r2SCAN predicts that Fe3Sn7 (Im-3m) has a cell parameter a of 9.171 Å.